We ran HSE06 hybrid DFT on tetragonal AlSeTi (P4/nmm, #129) and found that its N(E) within ~0.2 eV of EF is 0.505 states/eV per atom, its elastic stiffness constant C11 is 113.2 GPa, its elastic stiffness constant C12 is 157.2 GPa, its elastic stiffness constant C13 is 59.20 GPa, its elastic stiffness constant C33 is 190.0 GPa and its elastic stiffness constant C44 is 53.13 GPa. We ran r2SCAN meta-GGA on orthorhombic BaCdMgSb₂ (F222, #22) and found that its density is 5.542 g cm⁻³, its mean nearest-neighbour (NN) spacing is 3.078 Å, its average distance d_avg from Mg to the 8 nearest atoms is 3.064 Å and its average distance d_avg from Cd to the 8 nearest atoms is 3.064 Å. When cubic Ge₂Rh (Fm3̄m, #225) (on the lattice of RhSn2) is calculated with HSE06 hybrid DFT, the frequency of the lowest Γ-point optical mode (negative values denote imaginary frequencies) is 71.39 cm⁻¹. We ran DFT (PBEsol) on monoclinic CuGe₃NiO₈ (Cm, #8) (-2.25% biaxial strain in the (100) plane) and found that its computed band gap is 0.27 eV. When K4PdPtS4 (Cm) is calculated with r²SCAN+D3(BJ)-ATM, the orientationally averaged electronic relative permittivity εr,∞ is 4.955 and the directionally averaged long-wavelength refractive index is 2.226. When monoclinic IrPt₂ (C2/m, #12) is calculated with HISS, the computed band gap is 0.00 eV. We ran MACE-MPA-0 (machine-learned potential) on orthorhombic HfO₃Zn (Amm2, #38) and found that its frequency of the lowest Γ-point optical mode (negative values denote imaginary frequencies) is 28.58 cm⁻¹. We ran HSE06 hybrid DFT on rhombohedral AsO₆SbSc₂ (R3m, #160) and found that its lattice constant a is 5.794 Å, its cell length c is 15.18 Å, its density is 4.320 g cm⁻³, its mean nearest-neighbour (NN) spacing is 1.923 Å, its d_min(Sb–first shell) is 1.987 Å and its distance from Sb to its farthest first-shell neighbor is 1.987 Å. We ran r2SCAN meta-GGA on Rb2LuGaBrCl5 (P1) and found that its polycrystalline shear wave velocity is 1.050 km s⁻¹ and its Debye temperature derived from elastic moduli is 111.3 K. We ran r²SCANh on monoclinic HfS₄Zr (P2/m, #10) (-2.4% biaxial strain in the (001) plane) and found that its computed minimum direct energy gap is 1.733 eV. When tetragonal Pt₂Si₂TiZr (P4̄m2, #115) (-1.5% biaxial strain in the (001) plane) is calculated with DFT (PBEsol) (remark: without LO-TO splitting), the highest-frequency Γ mode without LO–TO splitting is 345 cm⁻¹. We ran r2SCAN meta-GGA on rhombohedral Al₃GaInP₅ (R3m, #160) and found that its formation energy per atom is -0.61 eV atom⁻¹. When C49 HfSi₂ is calculated with HSE06 hybrid DFT (remark: without LO-TO splitting), the highest-frequency Γ mode without LO–TO splitting is 451 cm⁻¹. When tetragonal AsF₅ORb₂ (I4mm, #107) (-1% biaxial strain in the (110) plane) is calculated with SevenNet-l3i5 (machine-learned potential), the strain energy per atom is 0.279 meV/atom and the mean in-plane stress (negative in compression) is -0.237 GPa. We ran HSE06 hybrid DFT on tetragonal La₂N₂Zn (I4/mmm, #139) and found that its N(E) within ~0.4 eV of EF is 0.262 states/eV per atom and its ω_max(Γ) of the simulation cell is 476.9 cm⁻¹. When trigonal Ga₃In₃Lu₂N₈ (P3m1, #156) is calculated with PET-MAD-S 1.6 (machine-learned potential), the B0 is 147 GPa.